Simulation summary

Formula, Space group, Case, Method, Result
Zn3Mg2S3Se2 (11-20), "R3m, No. 160", 3.9 Å slab, DFT (PBEsol), calculated smallest direct gap 2.915 eV
Zn8SnMgO10, "P-4, No. 81", -, DFT (PBEsol), formation energy -1.5 eV per atom